Computed values

formula	symmetry	system	functional	remark	result
silver tantalate (AgTaO3)	R-3c	B_i	r²SCAN	may include the filling of a band	B–host binding energy for a single guest atom -1.97 eV
Ti3Nb2B6	Cmmm	interstitial B	r²SCAN	-	B–host binding energy for a single guest atom -2.07 eV; effective volume of one added boron atom 9.5 Å3; difference in total cell magnetic moment (with minus without one interstitial B atom) 0.00 Bohr magnetons
wurtzite magnesium telluride	P6_3mc	B_i	r2SCAN+rVV10	-	B–host binding energy for a single guest atom -4.64 eV; effective volume of one added boron atom -1.2 Å3; difference in total cell magnetic moment (with minus without one interstitial B atom) 1 Bohr magnetons
Mo4N3	Imm2	B_i	r²SCAN	-	B–host binding energy for a single guest atom -1.16 eV; effective volume of one added boron atom 7.7 Å3; difference in total cell magnetic moment (with minus without one interstitial B atom) 0.00 Bohr magnetons
Cu23Ag17	P1	B_i	r²SCAN	-	B–host binding energy for a single guest atom -0.94 eV; effective volume of one added boron atom 8.0 Å3; difference in total cell magnetic moment (with minus without one interstitial B atom) 0.00 Bohr magnetons
Ag2CuSbTe4	I-42m	B_i	r2SCAN+rVV10	with the framework broken	B–host binding energy for a single guest atom -1.59 eV
MoRu3	P-6m2	B_i	r²SCAN	-	B–host binding energy for a single guest atom -0.18 eV; effective volume of one added boron atom 8.2 Å3; difference in total cell magnetic moment (with minus without one interstitial B atom) 0.00 Bohr magnetons
RbAg3Al2	Cmcm	B_i	r²SCAN	in a cell of 24 atoms	B–host binding energy for a single guest atom -2.34 eV; effective volume of one added boron atom 22.9 Å3